## LaPtGe3 [I4mm], -1.5% uniaxial strain along [001]
HSE12s results
mean atomic volume: 20.0 Å^3/atom

## CsPbBiCl6 [P312]
GGA-PBEsol results
remark: without LO-TO splitting
highest phonon wavenumber at q = 0 (without LO–TO splitting): 239 cm-1

## Ag5Ge [C2/m]
HSE results
DOS near E_F (about ±0.2 eV): 0.250 states/eV per atom

## hexagonal Ti-Al compound TiAl₂ [P6/mmm]
SevenNet-l3i5 (machine-learned potential) results
remark: without LO-TO splitting
highest phonon wavenumber at q = 0 (without LO–TO splitting): 409 cm-1

## rhombohedral Ga₄AlBN₆ [R3], +2% strain along [0001], no Poisson relaxation
GGA-PBEsol results
frequency of the lowest Γ-point optical mode (negative values denote imaginary frequencies): 158.4 cm-1
⟨ε_∞⟩: 5.682
isotropically averaged refractive index n(λ → ∞): 2.384
signed birefringence (n_ε − n_ω): 0.093

## wurtzite-stannite Cu₂CdSiSe₄
r²SCAN results
mean atomic volume: 22.4 Å^3/atom

## LiYSSe [R3m]
HSE results
frequency of the lowest Γ-point optical mode (negative values denote imaginary frequencies): 129.5 cm-1

## tetragonal Ca-Zn-In compound CaZn₂In [P4/mmm]
GAM results
frequency of the lowest Γ-point optical mode (negative values denote imaginary frequencies): 89.40 cm-1